Al2O3 on (0001)-oriented Al0.25Ga0.75N, Al atom (bonded to 4 O at 1.73 to 1.81 Å; 2.2 Å from the defect's centre; 2.6 Å into the amorphous Al2O3 from the interface at the Ga face (0001) of Al0.25Ga0.75N) at an O vacancy (charge +2; 3.0 Å into the amorphous Al2O3 from the interface at the Ga face (0001) of Al0.25Ga0.75N) in a stack / HSE06 (remark: one small model of the interface; the glass has partly ordered) / Al IAO charge (ground state) 1.32 e